Computed values

Ta6O (C2/m), under an applied pressure of 9 GPa by r2SCAN+SOC → density of states N(E) averaged over approximately EF ± 0.4 eV 0.588 states/eV per atom